Simulation summary

1. K<sub>2</sub>Sc<sub>2</sub>P<sub>2</sub>O in I4/mmm: r2SCAN shifted to the HSE06 gap computed onset energy in excess of the band gap E<sub>g</sub> 0.32 eV, direct absorption onset at α = 10 μm⁻¹ 2.13 eV, direct absorption coefficient at 589 nm 6.2 per μm, ideal solar conversion efficiency of a 0.5 micron thick PV cell without phonon-assisted absorption 16.4 %
2. PbBi2Te2S2 in R-3m: r2SCAN+SOC spin-splitting energy ΔE (VB) 0.00 meV, linear-in-k valence-band spin-splitting parameter 0.00 eV Å, spin-splitting energy ΔE (CB) 0.00 meV, conduction-band spin-splitting coefficient α 0.00 eV Å